First-principles data

Task: estimate the r2SCAN-D4//ωB97X-D3(BJ) result for gaseous ZrCl4(NCMe) (name: (acetonitrile)tetrachlorozirconium) (remark: not checked against measurements; the ion may have a lower form).
Answer: adiabatic electron affinity (the anion is rearranged) 1.54 eV

Task: estimate the CCSD(T)//ωB97X-D3(BJ) result for gaseous AsMe2(OiPr) (name: isopropoxydimethylarsine) (remark: not checked against measurements; the ion is at best metastable).
Answer: adiabatic electron affinity -0.64 eV and anion vertical detachment energy 0.89 eV

Task: estimate the ωB97M-V//ωB97X-D3(BJ) result for gaseous VH(NHMe)3 (name: hydridotris(methylamido)vanadium) (remark: not checked against measurements).
Answer: adiabatic electron affinity 1.02 eV and anion vertical detachment energy 1.61 eV

Q: What does CCSD(T)//ωB97X-D3(BJ) give for gaseous Ir(Me-amd) (name: (N,N'-dimethylacetamidinato)iridium) (remark: not checked against measurements; spin-contaminated)?
A: The adiabatic electron affinity (the anion is rearranged) is 0.83 eV and the anion vertical detachment energy (the anion is rearranged) is 1.49 eV.

Q: What does PBE0-D3(BJ)//ωB97X-D3(BJ) give for gaseous CrO (name: chromium monoxide) (remark: a ground state's spin is unsure)?
A: The adiabatic electron affinity is 1.16 eV.

Task: estimate the CCSD(T)//ωB97X-D3(BJ) result for gaseous TaOCl (name: chlorooxotantalum) (remark: not checked against measurements; a ground state's spin is unsure; lacks the spin-orbit correction; lacks much of the ion's spin-orbit lowering).
Answer: adiabatic electron affinity 1.81 eV